Computed values

* rhodium complex Rh(cyclo-C(CHCH$_3$)CHCHCHCH)(CO)$_2$ adsorbed on the (111) face of Rh: rev-vdW-DF2 (remark: a ligand is bound by another atom than usual; some starts fell apart, so it may be short-lived) d$_{min}$(Rh_ads-Rh_surf) 2.49 Å, shortest adsorbate-to-substrate C–Rh bond distance 1.98 Å, longest intra-adsorbate Rh-C bond length 2.07 Å, longest carbon-carbon bond length in the adsorbate 1.52 Å, longest intra-adsorbate C-O bond length 1.23 Å, adsorbate Rh–O bond length 2.32 Å